Simulation summary

With r2SCAN+rVV10, we obtain for the etch step (*O)SiF3 + H2O(g) + H2O(g) → *OH + H2O(g) + SiF3(OH)(g) (H2O breaking the last Si-O back bond, with a second H2O as the proton's relay; once the site has reacted with 2 HF) on amorphous SiO2 with 4.1 OH per nm² (at the Si that starts bonded to F at 1.56, F at 1.57, F at 1.57 and O at 1.60 Å, whose 1.60 Å bond breaks, 1.45 nm² cell) (remark: not checked against measurements; one patch of a glass that a learned potential made; one site of one small amorphous model; the surface is metastable, as it has a lower form) a co-adsorption energy of the two reactant molecules (negative if bound) of -1.34 eV, an overall reaction energy (isolated reactants to isolated products) of 0.15 eV, a final-state energy relative to the separated reactants (products still adsorbed) of -0.89 eV and a product desorption energy (total for both gas molecules) of 1.04 eV.